Computed values

PBEsol ΔSCF on r²SCAN+rVV10 geometries run on bare β-Si3N4(0001), Hf atom (bonded to 4 Cl, and to 3 N of the surface) of intact adsorbed HfCl4, coverage 0.67 per nm² (remark: not checked against measurements; the surface is metastable, as it has a lower form; partly dissociated, with a bond stretched by over 18%; less sure, as electrons probably drifted into a level that the hole pulls down; less sure for a transition metal in a compound) finished: XPS chemical shift of Hf 4f7/2 vs. Hf bonded to 4 Cl in HfCl4(g) = -1.75 eV